Calculated properties

Within r²SCAN ΔSCF on HSE06 geometries, a Zr atom (bonded to 5 O at 1.88 to 2.31 Å; 4.2 Å from the defect's centre; 2.0 Å into the amorphous Hf0.5Zr0.5O2 from the interface) at an O vacancy (charge +2; 5.6 Å into the amorphous Hf0.5Zr0.5O2 from the interface) in a stack of Hf0.5Zr0.5O2 on SiO2 (both amorphous) (remark: atoms' shifts narrowly missed their lab check; one small model of the interface; includes a wider rearrangement of the stack) is found to have a change in the same atom's Zr 3d binding energy on introducing the defect of 0.18 eV.